Calculated properties

Compound, Space group, Theory, Remark, E − E(P63/m) [meV atom⁻¹]
γ-N₄Si₃, Fd3̄m, r2SCAN, doubtful: it includes the strain energy of another functional's geometry, 163.8